Calculated properties

## Al2PAs (#156)
revTPSS results
calculated band gap: 1.79 eV

## HfNb5N6 (P-31m)
MACE-MPA-0 (machine-learned potential) results
minimum optical phonon frequency ω_min at the Γ point (imaginary modes negative): 121.0 cm-1

## GaInY2O6 (#146)
LDA results
calculated band gap: 2.73 eV

## ThCr2Si2-type Co2BaAs2
MS2 results
net spin moment: 0.19 μ_B/atom

## GaP, constrained to the InP lattice
PBE results
remark: doubtful
polycrystalline longitudinal sound velocity: 4.548 km s⁻¹
S-wave velocity of the polycrystalline material: 3.217 km s⁻¹
Debye temperature from elastic constants: 348.8 K
observed: unstrained GaP (sphalerite, F-43m): Debye temperature 446 K

## AuLi (#166)
SCAN results
density of states within about 0.2 eV of the Fermi energy: 0.281 states/eV per atom
mean magnitude of the group velocity on the Fermi surface: 10.41 10⁵ m/s

## ZrNb2WN4 (Cm)
r2SCAN results
density of states within about 0.2 eV of the Fermi energy: 0.263 states/eV per atom

## CuSbS2 (#166)
PBEsol results
crystallographic density D_x: 5.711 g cm⁻³
mean nearest-neighbour distance: 2.576 Å
a-axis length: 3.777 Å
c: 17.61 Å
average nearest-neighbor distance at the 6-coordinate S site: 2.634 Å
observed: CuSbS2 (chalcostibite, Pnma): density 4.95 g/cm³

## LaCo5 (Cccm)
LDA results
longest La–neighbour distance in the first coordination sphere: 3.178 Å

## MnNi (#38), pressurized to 15 GPa
r2SCAN+rVV10 results
density of states within about 0.4 eV of the Fermi energy: 0.918 states/eV per atom
largest single-site spin moment (m_max): 2.818 μB

## MgCdGe2O6 (Pmn21)
PET-OMAD-S (machine-learned potential) results
remark: without LO-TO splitting
highest optical phonon frequency at Γ: 723 cm-1

## ZrHfPbBaO6 (#47)
PBE0 results
calculated direct band gap: 5.553 eV

## W2TeSe3, 2D sheet
r2SCAN results
minimum optical phonon frequency ω_min at the Γ point (imaginary modes negative): 89.40 cm-1

## ZnSiO3 (#155)
HSE06@PBE results
calculated band gap: 5.27 eV

## Sc2AlBiO6 (R3), on the lattice of Sc2TiBiO6
PBEsol results
mean nearest-neighbour distance: 2.034 Å
average nearest-neighbor distance at the 6-coordinate Al site: 1.987 Å

## Mg6SeTe5 (#65), under biaxial strain of +2.4% in the (001) plane
LDA results
E(ε) − E(0): 9.499 meV per atom
average in-plane normal stress (+ tensile, − compressive): 2.377 GPa